Crystal & Symmetry & Case & Theory & Surface energy per unit area [J/m²] \\
\hline
Sr3CaIrO6 & R-3c & (11-20) surface, ending in 2 Sr over 2 O & r²SCAN & 1.0 \\